Calculated properties

r2SCAN meta-GGA run on NbO5Ta (C2) finished: E_f = -2.99 eV/atom
r2SCAN meta-GGA run on beta-BW finished: magnetization M = 0.00 μB per atom
r2SCAN meta-GGA run on Br5I14IrNa2O14Y14 (P-1) finished: elastic shear modulus = 18 GPa, Young's modulus E = 46 GPa
DFT-LDA run on GaIr5Ta4 (C2/m) finished: mass density = 19.36 g/cm^3, ΔE vs. competing phases = 63 meV/atom, DOS at EF = 0.57 per eV per atom
a search for surface states (r²SCAN) run on Al2GeMg2Te3 (P21) finished: calculated energy range of the band gap covered by surface states = 0.06 eV, calculated extent of unoccupied surface states into the band gap = 0.06 eV
r2SCAN meta-GGA run on SrCu2O4 (I41/a) finished: K0 = 123 GPa
r2SCAN meta-GGA run on GaKTe2 (I4/mcm) finished: clamped-ion permittivity ε∞ computed with the r2SCAN functional = 6.88
r2SCAN meta-GGA run on Bi18CIn5Zr30 (R-3m) finished: elastic shear modulus = 56 GPa, Young's modulus E = 141 GPa
r2SCAN meta-GGA run on GeNi8Si12Zn3 (I-4m2) finished: E_f = -0.34 eV/atom
HSE06 hybrid DFT run on Cu2Na4STe2 (Cmcm) finished: calculated minimum vertical gap between the valence and conduction bands = 3.07 eV
r2SCAN meta-GGA run on Re21Si3Ti5 (R3m) finished: elastic shear modulus = 123 GPa, Young's modulus E = 326 GPa
r2SCAN meta-GGA run on N4Si3 (P2/m) finished: E_f = -1.17 eV/atom; vs expt.: N4Si3 (β, P63): formation enthalpy -852 kJ/mol
r2SCAN meta-GGA run on Ga7Sn8Ti20 (Cmcm) (remark: the magnetic order is undecided) finished: magnetization M = 0.00 μB per atom
r2SCAN meta-GGA run on orthorhombic BaO3Ti finished: mass density = 5.95 g/cm^3, ΔE vs. competing phases = -40 meV/atom, cohesive energy per atom = 6.46 eV/atom; vs expt.: BaO3Ti (phase not stated): density 6.017 g/cm³ (annealed commercial powder, X-ray diffraction)
r2SCAN meta-GGA run on CsCuS3Zr (Cmcm) finished: elastic shear modulus = 29 GPa, Young's modulus E = 71 GPa
r2SCAN meta-GGA run on Cu4NiZn4 (I4/mmm) finished: elastic shear modulus = 44 GPa, Young's modulus E = 119 GPa